First-principles data

atomic F on the Sc-terminated ScSi(010) surface (axes c < a < b, the most weakly bound atom of an adsorbed layer of 5.2 F atoms/nm² (3 per cell), with the others left on the surface, most stable site) was studied in rev-vdW-DF2, where its height of F relative to the top atomic plane of the clean surface equals 2.18 Å, its shortest F–Sc distance equals 1.86 Å, its r(F···F) to the closest other F in the layer equals 3.91 Å and its net charge on fluorine (Bader partitioning) equals -0.69 e. Within rev-vdW-DF2, F/Mo(111) (fluorine overlayer of 9.7 atoms/nm² (5 per cell), most loosely bound atom at its most stable binding site, others left adsorbed) is found to have a height of F relative to the top atomic plane of the clean surface of 1.29 Å, a shortest F–Mo distance of 2.10 Å, a r(F···F) to the closest other F in the layer of 3.01 Å and a net charge on fluorine (Bader partitioning) of -0.66 e. Al-terminated Al3Ti(110) with subsurface interstitial F (adsorbate density 5.7 F nm⁻² (4/cell), lowest-energy subsurface position of the weakest-bound atom for depths down to 2.15 Å, remaining adsorbates on the surface) was studied in rev-vdW-DF2, where its height of F relative to the top atomic plane of the clean surface equals -1.75 Å, its shortest F–Al distance equals 1.89 Å, its shortest F–Ti distance equals 2.21 Å, its r(F···F) to the closest other F in the layer equals 4.61 Å and its net charge on fluorine (Bader partitioning) equals -0.96 e. Within rev-vdW-DF2, the transition state for diffusion of F into the Al-terminated θ-CuAl2(001) surface (F coverage 5.5 nm⁻² (4 per cell), least strongly bound atom between its lowest-energy surface and subsurface (depth ≤ 2.15 Å) sites, others stay on the surface) (remark: the saddle leads to a state with another adatom moved) is found to have a height of F relative to the top atomic plane of the clean surface of -0.86 Å, a shortest F–Al distance of 2.00 Å, a r(F···F) to the closest other F in the layer of 2.86 Å and a net charge on fluorine (Bader partitioning) of -1.08 e.